Calculated properties

compound & system & method & remark & shortest Ta–As distance around Ta (×4) [Å] & radial force constant k$_{r}$ between Ta and each of its 4 nearest As neighbours [eV/Å²] \\
\hline
gallium(III) arsenide & Ta$_{\mathrm{Ga}}$ center, defect charge of +2 & HSE06 & from a small supercell, whose images affect the defect strongly & 2.48 & 10.0 \\